Calculated properties

Q: What does r2SCAN meta-GGA give for the (1-22) surface of MnFe4Ga in P-1?
A: The E_surf is 2.0 J/m2.

Task: estimate the HSE06 hybrid DFT result for HoBiTe3 (holmium bismuth telluride) in R3m (remark: 4f levels left out).
Answer: calculated min. direct gap 1.43 eV

Q: What does DFT (PBEsol) give for MgNi5As2 (magnesium nickel arsenide) in Immm?
A: The net spin moment is 0.0 μB per atom.

Task: estimate the r2SCAN+rVV10 result for the (100) surface of BaCaGa4O8 in Imm2 (remark: from the mean of two faces 1.3 eV apart).
Answer: EA (semi-local DFT) 2.60 eV and ionization potential (semilocal DFT) 6.40 eV

Task: estimate the r2SCAN meta-GGA result for the point defect V_{Fe} (q = 0) in ZrFeIr intermetallic in Imma (iron chemical potential at its upper limit).
Answer: formation enthalpy 2.2 eV

Task: estimate the evGW0 from r2SCAN result for cristobalite-type BAsO4 in I-4.
Answer: minimum direct band gap (evGW0) 9.19 eV

Task: estimate the the study of doping limits (r2SCAN+rVV10, against HSE06's band edges) result for BiSbTe3 in R3m.
Answer: n-type doping limit below the conduction band minimum 0.17 eV and p-type doping limit above the VBM -0.22 eV

Task: estimate the r2SCAN meta-GGA result for In2Cu2SeS3 in C2.
Answer: ρ_calc 5.02 g/cc, energy relative to competing phases 3 meV atom⁻¹ and crystal binding energy relative to isolated atoms 3.61 eV/atom

Q: What does r2SCAN meta-GGA give for the (101) surface of NaTlBi in Pnma (remark: on (101), next to Bi)?
A: The DFT-r2SCAN reaction barrier for H2 dissociation starting from the free molecule and clean surface is 1.25 eV, the TS energy for H2 bond scission calculated with the r2SCAN meta-GGA is 1.25 eV and the r2SCAN dissociative adsorption energy of H2 (adjacent fragments) is 1.08 eV.

Q: What does r2SCAN+rVV10 give for MnGeTe3 in R-3?
A: The elongation of the equilibrium crystal habit is 1, the degree of flatness of the equilibrium particle shape is 2.58, the fraction of the Wulff shape covered by the predominant {hkl} family is 48 %, the surface energy weighted by Wulff facet area fractions is 0.325 J/m2, the ΔEf (5 nm particle) is -0.182 eV/atom and the sphericity (Wulff construction) is 0.81.

Task: estimate the r2SCAN meta-GGA result for a (10-11) slab of Ho4Tl5 intermetallic in P6_3/mcm.
Answer: E_surf 0.9 J/m2

Task: estimate the G₀W₀@r2SCAN result for ZnMgSi2As4 in I-4 (start: r²SCAN).
Answer: minimum direct G0W0 band gap (r2SCAN starting point) 2.04 eV and difference between the direct and fundamental band gaps (G0W0 from r2SCAN) 0.00 eV

Task: estimate the r2SCAN meta-GGA result for RbBa23Sr8O32 (rubidium barium strontium oxide) in P4/mmm.
Answer: ΔHf -2.7 eV/atom

Task: estimate the r2SCAN meta-GGA result for MgPt2Ge (magnesium platinum germanide) in P6_3/mmc.
Answer: cell volume per atom 17 Å³/atom

Q: What does r2SCAN meta-GGA give for the (112) surface of Pd5PbSi in P4/mmm?
A: The work function Φ is 4.7 eV.

Q: What does HSE06 hybrid DFT give for Mg16Hf7ZrO32 (magnesium hafnium zirconium oxide) in C2/m?
A: The calculated band gap is 5.5 eV.

Q: What does HSE06 hybrid DFT give for InAlSb2 in P-4m2?
A: The calculated min. direct gap is 1.27 eV and the calculated band-gap energy (incl. SOC) is 1.03 eV.

Task: estimate the DD-r2SCANH with spin-orbit coupling result for CaSn2O3 in Pnma.
Answer: calculated band gap 2.0 eV

Task: estimate the r2SCAN+rVV10 result for ScZr2N3 (scandium zirconium nitride) in Immm.
Answer: elongation of the equilibrium crystal habit 1.02, degree of flatness of the equilibrium particle shape 1, surface energy weighted by Wulff facet area fractions 1.85 J/m2, ΔEf (5 nm particle) -1.932 eV/atom and sphericity (Wulff construction) 0.81

Task: estimate the r2SCAN+rVV10 result for the (001) surface of AgHg2GaSe4 in I-42m.
Answer: E_surf 0.2 J/m2

Task: estimate the r2SCAN meta-GGA result for a (001) slab of CuAg5 intermetallic in P4/mmm.
Answer: E_surf 1.0 J/m2

Q: What does DD-RSH-CAM give for tetragonal WBaO4?
A: The bandgap calculated with the DD-RSH-CAM functional is 8.20 eV.

Task: estimate the r2SCAN meta-GGA result for Ca7PbMo8O32 (calcium lead molybdenum oxide) in I-4.
Answer: ρ_calc 4.63 g/cc, energy relative to competing phases 4 meV atom⁻¹ and crystal binding energy relative to isolated atoms 5.85 eV/atom

Task: estimate the optB86b-vdW result for Ag2HgI2 in R-3m.
Answer: ρ_calc 6.02 g/cc and energy relative to competing phases 94 meV atom⁻¹

Q: What does HSE06 hybrid DFT give for AgIn12V3O28 (silver indium vanadium oxide) in P1?
A: The calculated band gap is 2.0 eV.

Task: estimate the RPA on RPBE's orbitals, for r2SCAN's lowest face result for Ba2Ta5O9 (barium tantalum oxide) in P4/mmm.
Answer: surface energy in the random phase approximation 1.29 J/m2

Q: What does r2SCAN meta-GGA give for CaTb3Mn4O12 (calcium terbium manganese oxide) in Pm?
A: The ΔHf is -3.0 eV/atom.

Task: estimate the the study of a defect (r2SCAN, against HSE06's band edges) result for the point defect C_{i} in HgMgSi2As4 in I-4.
Answer: defect formation energy for a midgap Fermi level, minimized over the allowed atomic chemical potentials 3.96 eV and interstitial formation energy at mid-gap (elemental reference) 3.61 eV

Task: estimate the DFT-LDA result for Ca3YNi8 intermetallic in R3m.
Answer: shear modulus μ 48 GPa and E 128 GPa

Q: What does HSE06 hybrid DFT give for Ag2SiO3 in P2_12_12_1?
A: The calculated band gap is 2.0 eV.

Q: What does HSE06 hybrid DFT give for AgCuAl2Te4 in I-4?
A: The HSE06 hole complexity factor is 1.0, the smallest eigenvalue of the HSE06 hole effective mass tensor is 0.49 m_e, the HSE06 hole effective mass along the heaviest direction is 0.62 m_e, the minimum vertical separation between the two highest valence bands near the VBM (HSE06) is 0.02 eV, the assured hole Fermi surface complexity factor (HSE06) is 1.0 and the assured hole DOS mass mdh calculated with the HSE06 hybrid functional is 0.58 m_e.

Q: What does DFT (PBEsol) give for Zr7Ta8CrC16 in P-1?
A: The ρ_calc is 10.47 g/cc, the energy relative to competing phases is 47 meV atom⁻¹ and the electronic DOS g(EF) is 0.28 per eV per atom.